a shorted capacitor of polar (Pca21) Hf0.5Zr0.5O2 (001) between Ti-ended TiN(111) electrodes (8 cation planes thick, ordered alloy, rock-salt TiN strained to fit the film, abrupt single-domain model, polarization counted from cubic fluorite, with 1/2 O removed and 1/2 N added for each outermost cation at its top interface, polarized away from the top interface) was studied in spin-polarized r2SCAN+rVV10 on geometries relaxed without spin (remark: the same calculation in HSE06 missed its lab check; the film became distorted at an interface), where its electron barrier (interface that the polarization points away from) equals 1.11 eV, its electron barrier (interface that the polarization points toward) equals 0.39 eV, its hole barrier (interface that the polarization points away from) equals 3.47 eV and its hole barrier (interface that the polarization points toward) equals 4.19 eV.